Calculated properties

w-AlN:B with B at 6.25% of cation sites, stress-free, one quasi-random Al45B3N48 cell, uniform polarization reversal through the layered hexagonal structure by LDA (remark: not checked against measurements) => ferroelectric switching barrier 236.4 meV per formula unit, energy difference between the reversed and initial states at fixed dopant positions 0.0 meV per formula unit
pristine W(110), ordered monolayer of the alcohol C18H38O (R-OH → RO* + ½ H2, R = octadecyl), 3.54 molecules per nm², 1 per cell by r²SCAN+rVV10 on rev-vdW-DF2 geometries (remark: this kind of calculation missed its lab check; such changes were mostly too negative) => work-function modification Δϕ due to the coating -2.06 eV
InGaZnO4 (amorphous, low density, 5.53 g/cm³), O atom (bonded to 2 Ga and 1 Zn; 2.42 Å from the defect) at an O vacancy (charge 0; the missing O was bonded to 1 Ga and 2 Zn; nearest metals Ga at 1.4 Å, Zn at 1.8 Å, Ga at 2.9 Å, Zn at 3.1 Å and Ga at 3.8 Å) by r²SCAN (remark: not checked against measurements; a learned potential made the glass; with the core hole its sign may differ) => O 1s binding energy shift without final-state effects, relative to the O average in the defect-free film -0.41 eV, initial-state O 1s core-level binding energy shift relative to the same atom in the defect-free structure -0.39 eV
C in Fd-3m, B on C's site by DD-RSH-CAM (remark: this charge state isn't settled) => nearest-neighbor B-C distance (charge state +1) 1.56 angstrom, off-center displacement of B (charge state +1) 0.03 angstrom
TiC in Fm-3m, dissolved Zn, rich limits set by the pure elements or spontaneous vacancies, ignoring other compounds by RPBE on r²SCAN geometries (remark: not checked against measurements) => equilibrium interstitial diffusion activation energy Q in the Ti-rich limit, measured from its lowest-energy site 5.58 eV, equilibrium interstitial diffusion activation energy Q in the C-rich limit, measured from its lowest-energy site 5.08 eV
Si(100)-(2×1), with one Cl on each dimer atom, then modified (Cl replaced by F: 6.8 per nm²), recoil ejection of SiF from the surface, kick along the outward normal to the group SiF as a whole, which has 3 Si-Si bonds to the surface and whose Si lies 1.51 Å below the highest atom, 1.18 nm² cell at 0 K by r²SCAN molecular dynamics (remark: this method missed its lab check on differences between elements' cohesive energies; the threshold for a recoil of one of its atoms alone could be quite different) => minimum recoil energy for ejection 8.19 eV, threshold recoil energy divided by the unrelaxed removal energy 1.32
the third transition state in the aqueous cleavage of the Si-H bond of Si(OH)F2-H by OH⁻, 3 further explicit waters, etchant at 1 mol/L, associative path; at this point: 2 H transfers by B3LYP-D4/C-PCM => Si–H(leaving group) distance 4.381 angstrom, abs(ν_imag) 1333 cm-1
gas-phase dissociation MoO2(NEtMe)⁻ → MoO2 + NEtMe⁻ by ωB97M-V//ωB97X-D3(BJ) (remark: not checked against measurements) => fragmentation energy at 0 K 4.89 eV
180° domain wall on (010) in polar orthorhombic (Pca21) HfO2, with the tetragonal pattern reversed and the polar layers shifted by half a cell, at -2% biaxial strain across the polar axis by r²SCAN+rVV10 => mean Hf bond length inside a domain 2.125 angstrom, mean Hf bond length at the domain wall 2.126 angstrom, mean Hf bond length at the transition state for domain-wall motion 2.155 angstrom
a-In–Ga–Zn–O with cation ratio In:Ga:Zn = 1:4:1, O atom (of those within 4 Å) whose 1s level changes most at an O vacancy holding one H (charge -1; with two electrons trapped on metals) by r²SCAN (remark: such values missed their lab check; a learned potential made the glass; some sites may ionize in a larger cell; some sites include a lasting rearrangement of the glass; most sites are probably less stable than at charge +1) => absolute value of C_Q(¹⁷O), averaged over 6 sites 5.05 MHz, smallest magnitude of C_Q = e²qQ/h for ¹⁷O among 6 sites 2.75 MHz, maximum absolute nuclear quadrupole coupling constant C_Q of oxygen-17 among 6 sites 6.81 MHz, variability (1 SD) in the magnitude of the ¹⁷O QCC (C_Q) across 6 sites 1.43 MHz
pristine Co(0001), Mo atom (in Cl2MoO; bonded to O and 2 Cl, and to 2 Co of the surface) of the adsorbed product of the step MoO2Cl2 → MoOCl2* + O*, coverage 1.19 per nm² by r²SCAN+rVV10 (remark: the product may have lower forms) => Mo-O bond distance 1.80 angstrom, smallest bond length d(Mo–Cl) 2.27 angstrom, largest bonded Mo–Cl distance 2.35 angstrom, shortest adsorbate–surface Mo–Co distance 2.21 angstrom, longest Mo–Co bond length to the surface 2.73 angstrom, height along the surface normal, measured from the adsorbate-free slab's topmost heavy atom 2.0 angstrom
Al(dmap)I adsorbed on Al/Ni-terminated NiAl(110), dmap: 1-dimethylamino-2-propoxide by rev-vdW-DF2 (remark: this method missed its lab check) => formation energy (against Al(s), CH4(g), H2O(g), NH3(g), HI(g) and H2(g)) 0.03 eV
formation of Co(TMEDA)Cl* and Al(CH3)2Cl* from Co(TMEDA)Cl2* and Al(CH3)2* over Al/Co-terminated CoAl(110), tmeda: tetramethylethylenediamine by optB88-vdW//rev-vdW-DF2 (remark: the same calculation in rev-vdW-DF2 missed its lab check; only an estimate, as no saddle converged) => ΔE‡ from the separately adsorbed reactants 0.10 eV
C5F12 → CF3CF2CF2CF2CF2 + F (gas phase), parent molecule: perfluoropentane by r²SCAN-D4//ωB97X-D3(BJ) (remark: not checked against measurements) => bond dissociation energy D_0 5.14 eV
adsorbed SiHCH3 on Si-terminated tetragonal MoSi2(112) by optB88-vdW//rev-vdW-DF2 (remark: the same calculation in rev-vdW-DF2 missed its lab check) => formation energy E_f with respect to gaseous CH4, SiH4 and H2 -0.38 eV
amorphous SiO2 with 4.1 OH/nm², tris(acetylacetonato)ruthenium adsorbed on a full inhibitor layer of (dimethylamino)trimethylsilane (bound by SiMe3(NMe2) + H* → SiC3H9* + C2H7N; 2.8 per nm²), 1.45 nm² cell, gas at 10 Pa by transition-state theory on HSE06-D3(BJ)//r²SCAN+rVV10 (remark: not checked against measurements; crowded by its periodic images; one patch of a glass that a learned potential made; the slab has a lower form; with estimated vibrations) => log10 of the equilibrium site occupancy (fraction of sites) by the intact molecule at 250 °C, neglecting reactions -7.0
reaction CuCl(PH3)(g) → CuCl(g) + PH3(g) by ωB97M-V//ωB97X-D3(BJ) (remark: not checked against measurements) => bond dissociation energy D_0 1.64 eV
polar orthorhombic (Pca21) HfO2 with Sc on 12.5% of the cation sites and Ta on 12.5% of the cation sites, stress-free, one quasi-random Hf24Sc4Ta4O64 cell by r²SCAN+rVV10 (remark: not checked against measurements) => average high-frequency dielectric constant ε_∞ 4.86
a-In–Ga–Zn–O with cation ratio In:Ga:Zn = 2:3:1, Ga atom (bonded to 4 O; 3.99 Å from the defect) at an O vacancy (charge +2; the missing O was bonded to 2 In, 1 Ga and 1 Zn; nearest metals Ga at 1.7 Å, Zn at 2.1 Å, In at 2.4 Å, In at 2.5 Å and In at 3.5 Å) by LAK on r²SCAN geometries (remark: such values missed their lab check; a learned potential made the glass; includes a lasting rearrangement of the glass) => C_Q(⁷¹Ga) 17.8 MHz
bare Rh(111), reaction N2H4 → NH2* + NH2* (dissociative adsorption), 0.99 nm² cell by rev-vdW-DF2//r²SCAN+rVV10 (remark: r2SCAN+rVV10 missed its lab check on barriers; its electronic state is in doubt; r2SCAN+rVV10's magnetism here may be an artefact) => activation barrier from the adsorbed state 0.39 eV, E_TS − E(separated reactants) -1.16 eV, reverse barrier 1.65 eV
formation of the ReO2H⁺/O⁻ ion pair in electron collisions with free ReO3H molecules by PBE0-D3(BJ)//ωB97X-D3(BJ) (remark: not checked against measurements) => thermochemical threshold E_th(0 K) 14.60 eV
rutile-phase TiO2 containing 1 Ba in place of Ti and 2 F in place of O per 16 formula units, lowest arrangement found, stress-free, space group P1, the ideal rutile cell's axes a ≤ b, single domain at 0 K and fixed strain by r²SCAN+rVV10 with PBEsol's Born charges and ε∞ (remark: this method missed its lab check; the rutile cell is partly reconstructed; the rutile cell can't hold a distortion that may lower it; undoped rutile TiO2 comes out much too soft) => average static dielectric constant 113, static ε_r (E ∥ a) 80.7, static dielectric tensor component ε_bb 68.6, total (ionic + electronic) dielectric constant in the c direction 191
gaseous GeH(vinyl), name: hydrido(vinyl)germanium by binary-encounter-Bethe (BEB) theory on Hartree-Fock orbitals with an ωB97M-V threshold (remark: not checked against measurements) => total electron-impact ionization cross section at 10 eV 0.349 Å², total electron-impact ionization cross section at 12 eV 1.14 Å², total electron-impact ionization cross section at 15 eV 2.52 Å², total electron-impact ionization cross section at 20 eV 4.59 Å², total electron-impact ionization cross section at 30 eV 7.32 Å², total electron-impact ionization cross section at 50 eV 9.11 Å²
BN in F-43m, interstitial H, charge +1 by r²SCAN + T-matrix (remark: not checked against measurements; the defect's scattering is probably a little low; a weak resonance can come from the cell's size; rough, as an atom is too loosely held to be harmonic) => resonant frequency of phonon–defect scattering 9.1 THz